{"compound": "unsupported (111) nanosheet comprising 5 cationic layers of orthorhombic Pca21-Hf₀.₅Zr₀.₅O₂", "system": "polar axis c, Hf and Zr in alternate planes, at -3% biaxial strain, bare, faces named by its polarization as cut", "method": "r²SCAN+rVV10", "remark": "not checked against measurements; the film left that phase as it relaxed, and what it became depends on the search", "excess stress per face along the cell's 6.93 Å edge (positive if tensile) [N/m]": 9.36, "excess stress per face perpendicular to the cell's 6.93 Å edge (positive if tensile) [N/m]": 14.11, "magnitude of the shear excess stress per face along the cell's 6.93 Å edge [N/m]": 0.60}